Formula	Symmetry	Functional	Result
Sn3YSe6	P21/m, No. 11	r2SCAN+rVV10	orbital-resolved DOS at E_F for Y 4d (eV⁻¹ per Y atom) 0.13; orbital-resolved DOS at E_F for Sn 5s (eV⁻¹ per Sn atom) 0.23; orbital-resolved DOS at E_F for Sn 5p (eV⁻¹ per Sn atom) 0.077; orbital-resolved DOS at E_F for Se 4p (eV⁻¹ per Se atom) 0.26
Sn3Cu2Ca2	Cmcm, No. 63	DFT-r2SCAN	orbital-resolved DOS at E_F for Ca 3d (eV⁻¹ per Ca atom) 0.34; orbital-resolved DOS at E_F for Cu 3d (eV⁻¹ per Cu atom) 0.12; orbital-resolved DOS at E_F for Sn 5s (eV⁻¹ per Sn atom) 0.026; orbital-resolved DOS at E_F for Sn 5p (eV⁻¹ per Sn atom) 0.44
Ir5Fe	Amm2, No. 38	DFT-r2SCAN	orbital-resolved DOS at E_F for Fe 3d (eV⁻¹ per Fe atom) 0.64; orbital-resolved DOS at E_F for Ir 5d (eV⁻¹ per Ir atom) 0.91
Ga2Rh3Sc	P-3m1, No. 164	DFT-r2SCAN	orbital-resolved DOS at E_F for Sc 3d (eV⁻¹ per Sc atom) 0.22; orbital-resolved DOS at E_F for Rh 4d (eV⁻¹ per Rh atom) 0.25; orbital-resolved DOS at E_F for Ga 4s (eV⁻¹ per Ga atom) 0.019; orbital-resolved DOS at E_F for Ga 4p (eV⁻¹ per Ga atom) 0.16
In2Pd5Rh	Pbam, No. 55	DFT-r2SCAN	orbital-resolved DOS at E_F for Rh 4d (eV⁻¹ per Rh atom) 2.18; orbital-resolved DOS at E_F for Pd 4d (eV⁻¹ per Pd atom) 0.73; orbital-resolved DOS at E_F for In 5s (eV⁻¹ per In atom) 0.18; orbital-resolved DOS at E_F for In 5p (eV⁻¹ per In atom) 0.14
BiCu2Pd5Sr2	P4/mbm, No. 127	DFT-r2SCAN	orbital-resolved DOS at E_F for Sr 4d (eV⁻¹ per Sr atom) 0.11; orbital-resolved DOS at E_F for Pd 4d (eV⁻¹ per Pd atom) 0.15; orbital-resolved DOS at E_F for Cu 3d (eV⁻¹ per Cu atom) 0.061; orbital-resolved DOS at E_F for Bi 6s (eV⁻¹ per Bi atom) 0.048; orbital-resolved DOS at E_F for Bi 6p (eV⁻¹ per Bi atom) 0.45
ZrHfSc2N4	P2/m, No. 10	DFT-r2SCAN	orbital-resolved DOS at E_F for Sc 3d (eV⁻¹ per Sc atom) 0.30; orbital-resolved DOS at E_F for Hf 5d (eV⁻¹ per Hf atom) 0.36; orbital-resolved DOS at E_F for Zr 4d (eV⁻¹ per Zr atom) 0.50; orbital-resolved DOS at E_F for N 2p (eV⁻¹ per N atom) 0.083
Pd2Rh3Ca8	Cmmm, No. 65	DFT-r2SCAN	orbital-resolved DOS at E_F for Ca 3d (eV⁻¹ per Ca atom) 0.36; orbital-resolved DOS at E_F for Rh 4d (eV⁻¹ per Rh atom) 0.36; orbital-resolved DOS at E_F for Pd 4d (eV⁻¹ per Pd atom) 0.056